DFT results

formula & symmetry & method & Sc 3d projected DOS at the Fermi level (states/eV per Sc atom) & Au 5d projected DOS at the Fermi level (states/eV per Au atom) & Zn 3d projected DOS at the Fermi level (states/eV per Zn atom) \\
\hline
ScAu2Zn4 & P42/mnm & r2SCAN & 1.00 & 0.046 & 0.006 \\